{"compound": "MgAg2Zn", "space_group": "Fm-3m", "method": "LAK", "remark": "not checked against measurements", "G/A (ballistic) across (001) [×10¹⁵ S/m²]": 0.852, "G/A (ballistic) across (110) [×10¹⁵ S/m²]": 0.836, "G/A (ballistic) across (111) [×10¹⁵ S/m²]": 0.877, "ballistic conductance per area, mean over all planes [×10¹⁵ S/m²]": 0.854}
{"compound": "Ge6Lu4Rh7", "space_group": "Im-3m, No. 229", "system": "crystal structure from r2SCAN", "method": "LAK", "G/A (ballistic) across (001) [×10¹⁵ S/m²]": 0.326, "G/A (ballistic) across (110) [×10¹⁵ S/m²]": 0.342, "G/A (ballistic) across (111) [×10¹⁵ S/m²]": 0.345}
{"compound": "Ba3Sn5", "space_group": "Cmcm", "system": "r2SCAN structure, axes b < a < c", "method": "LAK", "G/A (ballistic) across (111) [×10¹⁵ S/m²]": 0.185}
{"compound": "Ag2AlSc", "space_group": "Fm-3m, No. 225", "method": "GGA-PBEsol", "remark": "not checked against measurements", "G/A (ballistic) across (001) [×10¹⁵ S/m²]": 0.526, "G/A (ballistic) across (110) [×10¹⁵ S/m²]": 0.543, "G/A (ballistic) across (111) [×10¹⁵ S/m²]": 0.579, "ballistic conductance per area, mean over all planes [×10¹⁵ S/m²]": 0.552}
{"compound": "Ga4LuNi", "space_group": "Cmcm, No. 63", "system": "r²SCAN meta-GGA geometry, axes labelled b, c, a from longest to shortest", "method": "HSE", "G/A (ballistic) across (001) [×10¹⁵ S/m²]": 0.479, "G/A (ballistic) across (100) [×10¹⁵ S/m²]": 0.571, "G/A (ballistic) across (010) [×10¹⁵ S/m²]": 0.344, "G/A (ballistic) across (110) [×10¹⁵ S/m²]": 0.558, "G/A (ballistic) across (101) [×10¹⁵ S/m²]": 0.546, "G/A (ballistic) across (011) [×10¹⁵ S/m²]": 0.457}
{"compound": "AsGa2Rh5", "space_group": "Pbam, No. 55", "system": "r2SCAN-optimized geometry with lattice parameters c < a < b", "method": "r²SCAN", "G/A (ballistic) across (001) [×10¹⁵ S/m²]": 0.491, "G/A (ballistic) across (100) [×10¹⁵ S/m²]": 0.411, "G/A (ballistic) across (010) [×10¹⁵ S/m²]": 0.381, "G/A (ballistic) across (110) [×10¹⁵ S/m²]": 0.404, "G/A (ballistic) across (101) [×10¹⁵ S/m²]": 0.453, "G/A (ballistic) across (011) [×10¹⁵ S/m²]": 0.476}
{"compound": "GeLiRh2", "space_group": "Fm-3m, No. 225", "system": "crystal structure from r2SCAN", "method": "r²SCAN", "G/A (ballistic) across (001) [×10¹⁵ S/m²]": 0.696, "G/A (ballistic) across (110) [×10¹⁵ S/m²]": 0.675, "G/A (ballistic) across (111) [×10¹⁵ S/m²]": 0.684}
{"compound": "AgAuZn2", "space_group": "Fm-3m", "method": "TASK", "remark": "not checked against measurements", "G/A (ballistic) across (001) [×10¹⁵ S/m²]": 0.876, "G/A (ballistic) across (110) [×10¹⁵ S/m²]": 0.858, "G/A (ballistic) across (111) [×10¹⁵ S/m²]": 0.889, "ballistic conductance per area, mean over all planes [×10¹⁵ S/m²]": 0.873}
{"compound": "Ta2Si (ditantalum silicide)", "space_group": "I4/mcm, No. 140", "method": "r²SCAN", "remark": "not checked against measurements", "G/A (ballistic) across (001) [×10¹⁵ S/m²]": 0.496, "G/A (ballistic) across (100) [×10¹⁵ S/m²]": 0.413, "G/A (ballistic) across (110) [×10¹⁵ S/m²]": 0.417, "G/A (ballistic) across (101) [×10¹⁵ S/m²]": 0.464, "G/A (ballistic) across (111) [×10¹⁵ S/m²]": 0.466, "ballistic conductance per area, mean over all planes [×10¹⁵ S/m²]": 0.452}
{"compound": "pyrite-type gold diantimonide", "system": "crystal structure from r2SCAN", "method": "HSE", "G/A (ballistic) across (001) [×10¹⁵ S/m²]": 0.478, "G/A (ballistic) across (110) [×10¹⁵ S/m²]": 0.434, "G/A (ballistic) across (111) [×10¹⁵ S/m²]": 0.439}
{"compound": "Hf2Ni2Sn", "space_group": "P4/mbm", "method": "GGA-PBEsol", "remark": "not checked against measurements; the lattice has imaginary phonons at 295 K in one or more functionals", "G/A (ballistic) across (001) [×10¹⁵ S/m²]": 0.708, "G/A (ballistic) across (100) [×10¹⁵ S/m²]": 0.282, "G/A (ballistic) across (110) [×10¹⁵ S/m²]": 0.271, "G/A (ballistic) across (101) [×10¹⁵ S/m²]": 0.653, "G/A (ballistic) across (111) [×10¹⁵ S/m²]": 0.612, "ballistic conductance per area, mean over all planes [×10¹⁵ S/m²]": 0.452}
{"compound": "PtSc2", "space_group": "Pnma, No. 62", "system": "r2SCAN cell and atomic positions, with c > a > b", "method": "r2SCAN + SOC", "G/A (ballistic) across (111) [×10¹⁵ S/m²]": 0.296}
{"compound": "InLi2", "space_group": "Cmcm, No. 63", "system": "r2SCAN-optimized geometry with lattice parameters c < a < b", "method": "r²SCAN", "G/A (ballistic) across (001) [×10¹⁵ S/m²]": 0.562, "G/A (ballistic) across (100) [×10¹⁵ S/m²]": 0.464, "G/A (ballistic) across (010) [×10¹⁵ S/m²]": 0.353, "G/A (ballistic) across (110) [×10¹⁵ S/m²]": 0.457, "G/A (ballistic) across (101) [×10¹⁵ S/m²]": 0.504, "G/A (ballistic) across (011) [×10¹⁵ S/m²]": 0.549}
{"compound": "Ag2La", "space_group": "Imma, No. 74", "system": "relaxed using the r2SCAN functional, a the shortest axis and c the longest", "method": "LAK", "G/A (ballistic) across (111) [×10¹⁵ S/m²]": 0.512}
{"compound": "LuNi2 Laves phase", "space_group": "Fd-3m, No. 227", "system": "crystal structure from r2SCAN", "method": "r2SCAN + SOC", "G/A (ballistic) across (001) [×10¹⁵ S/m²]": 0.461, "G/A (ballistic) across (110) [×10¹⁵ S/m²]": 0.482, "G/A (ballistic) across (111) [×10¹⁵ S/m²]": 0.492}
{"compound": "ε-dititanium nitride", "method": "HSE", "remark": "not checked against measurements", "G/A (ballistic) across (001) [×10¹⁵ S/m²]": 0.823, "G/A (ballistic) across (100) [×10¹⁵ S/m²]": 0.418, "G/A (ballistic) across (110) [×10¹⁵ S/m²]": 0.414, "G/A (ballistic) across (101) [×10¹⁵ S/m²]": 0.744, "G/A (ballistic) across (111) [×10¹⁵ S/m²]": 0.694, "ballistic conductance per area, mean over all planes [×10¹⁵ S/m²]": 0.582}